Computed values

Formula  Case  Method  Remark  Binding energy to the surface (negative if bound) [eV]
MoO2Br2 adsorbed on silicon-terminated Mo3Si(110) after deposition of 17.7 at./nm² of silicon  1.35 nm² surface supercell  r²SCAN+rVV10//rev-vdW-DF2  the same calculation in rev-vdW-DF2 missed its lab check on clean surfaces; the surface itself rearranges; an adsorbed state may be short-lived; the search may have missed a lower arrangement of the layer  -2.67
Ni(CH2CHCH2)2 adsorbed on Ni-terminated δ-Ni2Si(100) (axes b < a < c) precovered with 13.4 Si per nm²  1.05 nm² cell  optB88-vdW//rev-vdW-DF2  the same calculation in rev-vdW-DF2 missed its lab check on clean surfaces; the surface itself rearranges  -2.85